Calculated properties

SiClI adsorbed on Si-terminated ZrSi2(021) (axes c < a < b) by optB88-vdW//rev-vdW-DF2 (remark: the same calculation in rev-vdW-DF2 missed its lab check) → E_f (vs. HCl(g), SiH4(g), HI(g), H2(g)) -2.56 eV